{"formula": "a-InGaZnO4 at a low density of 5.53 g/cm³", "case": "11 non-hydroxyl O atoms (those within 4 Å of the defect) at interstitial H (charge +1; as a hydroxyl; nearest metals Zn at 2.4 Å, Ga at 2.6 Å, Ga at 2.6 Å, In at 3.1 Å and Zn at 3.2 Å)", "xc": "r2SCAN meta-GGA", "remark": "not checked against measurements; a learned potential made the glass; without the cell's charged background, about 0.2 eV higher per unit of positive charge", "initial-state ⟨EB(defect) − EB(no defect)⟩ for the O 1s level of the same atoms [eV]": 0.12}
{"formula": "Al2O3 on cation-terminated In0.5Ga0.5As(001)", "case": "model's 5 O atoms bonded to two Al and one Ga in the amorphous Al2O3 in a stack", "xc": "PBEsol on HSE06 geometries", "remark": "atoms' shifts narrowly missed their lab check; one small model of the interface; the alloy is an ordered stand-in", "average initial-state oxygen 1s core-level binding energy shift with respect to the mean line position within the amorphous Al2O3 [eV]": 0.67, "lowest initial-state contribution to the oxygen 1s chemical shift from the mean peak position inside the amorphous Al2O3 [eV]": 0.39, "maximum initial-state O 1s core-level shift relative to the mean line inside the amorphous Al2O3 [eV]": 1.14}
{"formula": "amorphous InZnO_x (In/Zn = 1/2)", "case": "11 O atoms (those within 4 Å of the defect) at an O vacancy (charge +2; the missing O was bonded to 1 In and 3 Zn; nearest metals In at 2.3 Å, Zn at 2.4 Å, Zn at 2.5 Å, Zn at 2.7 Å and Zn at 3.3 Å)", "xc": "r2SCAN meta-GGA", "remark": "not checked against measurements; a learned potential made the glass; without the cell's charged background, about 0.2 eV higher per unit of positive charge", "initial-state ⟨EB(defect) − EB(no defect)⟩ for the O 1s level of the same atoms [eV]": 0.14}
{"formula": "amorphous In-Zn oxide (In:Zn = 1:3)", "case": "13 O atoms (those within 4 Å of the defect) at an O vacancy (charge 0; the missing O was bonded to 1 In and 3 Zn; nearest metals In at 1.7 Å, Zn at 1.8 Å, Zn at 1.9 Å, Zn at 2.3 Å and Zn at 3.4 Å)", "xc": "r2SCAN meta-GGA", "remark": "not checked against measurements; a learned potential made the glass", "initial-state ⟨EB(defect) − EB(no defect)⟩ for the O 1s level of the same atoms [eV]": 0.01}